Formula, Space group, System, Method, Mean outward shift of the defect site's first shell of neighbours [Å], Largest shift of a host atom [Å]
monoclinic SnGe4S4Se, Cm, "neutral sulfur vacancy (site 4 of 4), 30-atom simulation cell", r2SCAN+rVV10, 0.046, 0.623
orthorhombic WRhCo2, Amm2, "neutral cobalt vacancy (site 3 of 3), 32-atom simulation cell", DFT-PBEsol, -0.011, 0.072
orthorhombic ScGa2AlN4, Amm2, "neutral aluminum vacancy, 32-atom simulation cell", DFT-r2SCAN, 0.332, 0.363
orthorhombic ZrTi3N2, Amm2, "neutral nitrogen vacancy (next to 5 Ti and 1 Zr), 24-atom simulation cell", DFT-r2SCAN, 0.047, 0.098
ZrO2, C2/m, "neutral Zr vacancy (site 2 of 2), 36-atom cell", DFT-HSE06, 0.182, 0.281
trigonal AgZn7Ga4, P-3m1, "neutral silver antisite on the zinc site (site 2 of 4), 48-atom simulation cell", DFT-r2SCAN, 0.024, 0.057
FeCo2PdNi4, P-4m2, "neutral Pd vacancy, 32-atom cell", DFT-r2SCAN, -0.077, 0.104
cubic SrAu4Sb, F-43m, "neutral strontium antisite on the antimony site, 24-atom simulation cell", DFT-r2SCAN, -0.011, 0.108